First-principles data

Ga2Al5As2Sb5 in R3m, no. 160, neutral Al_Sb (site 2 of 5), 42 atoms per supercell, pure elements as reference
functional: DFT-r2SCAN
formation energy: 2.71 eV